DFT results

LAK on r2SCAN geometries gives an O atom (neighbours Zn at 1.95 Å (which has 4 O), Zn at 1.99 Å (4 O), In at 2.14 Å (5 O), In at 2.52 Å (6 O); 3.9 Å from the defect) at an O vacancy (charge +2; the missing O was bonded to 4 In; nearest metals In at 2.3 Å, In at 2.4 Å, In at 2.5 Å, In at 2.8 Å and Zn at 3.4 Å) in amorphous In-Zn oxide (In:Zn = 2:1) (remark: such values missed their lab check; a learned potential made the glass; the sign means little, as η is near 1) a ¹⁷O quadrupole coupling constant (C_Q) of 1.26 MHz and an asymmetry ηQ of the quadrupole coupling tensor of 0.88. rev-vdW-DF2//r2SCAN+rVV10 predicts that the reaction SiH2Cl* → SiH2* + Cl* (decomposition of an adsorbed fragment; the group's Cl moves to a surface Ge atom that is three or more bonds from its site, and its Si atom bonds to a surface Ge atom that is two bonds from its site) at the two atoms of one dimer (Ge-SiH2Cl and Ge-Cl) on otherwise clean Ge(001)-2×1 under −1.5% in-plane strain (surface supercell of 2.48 nm²) (remark: r2SCAN+rVV10 missed its lab check on barriers; a state with two lone dangling bonds may have a lower, spin-polarized form; the reference surface relaxed to a lower form) has a barrier height of 1.01 eV and a reverse activation energy of 0.36 eV.